Simulation summary

At the r2SCAN level, an O atom (bonded to 2 Ga and 1 Zn; 2.58 Å from the defect) at an O vacancy (charge 0; the missing O was bonded to 1 In, 1 Ga and 2 Zn; nearest metals Ga at 1.5 Å, In at 1.9 Å, Zn at 2.2 Å, Zn at 2.5 Å and In at 3.5 Å) in a-InGaZnO4 obtained at a quenching rate of 270 K ps⁻¹ (remark: not checked against measurements; a learned potential made the glass; with the core hole its sign may differ) shows an O 1s binding energy shift without final-state effects, relative to the O average in the defect-free film of 0.36 eV and a defect-induced initial-state shift in the O 1s binding energy of the same atom of -0.11 eV.